DFT results

[PBEsol] orthorhombic In₄GaPAs₄ in Imm2 (remark: without LO-TO splitting): highest zone-center phonon = 311 cm⁻¹
[r2SCAN] Ba2SrMg2P4 in C2/m: formation energy = -1.17 eV per atom
[MGGAC] orthorhombic In₃P₂As in Imm2: electron effective mass = 0.10 electron masses
[LDA] trigonal ZrSn₃S₇Se in P3m1: electron effective mass = 0.52 electron masses
[r2SCAN+rVV10] monoclinic Cd₂La₂CuAgP₄ in Cm (remark: doubtful): electron effective mass = 0.33 electron masses
[PBEsol] tetragonal WPd₄ in I4/m: lowest optical phonon at the zone centre (negative if imaginary) = 128.8 cm⁻¹
[rVV10] In4TeSe2S in Cm: formation energy = -0.45 eV per atom
[r2SCAN] rhombohedral Mg₃Pb₄S₇ in R3̄m: volume = 22.7 Å³ per atom
[HSE06] monoclinic Li₂YRhO₄ in P2/m, constrained to the Li₂ScRhO₄ lattice: calculated smallest direct gap = 3.157 eV
[RPA@r2SCAN] cubic TiRu₃ in Pm3̄m: formation energy = -0.18 eV per atom
[SOGGA] cubic InSnBi in F4̄3m (remark: doubtful): density of states within about 0.4 eV of the Fermi level = 0.450 states/eV per atom
[r2SCAN] tetragonal CoNiZnGa in I4̄m2: volume = 11.6 Å³ per atom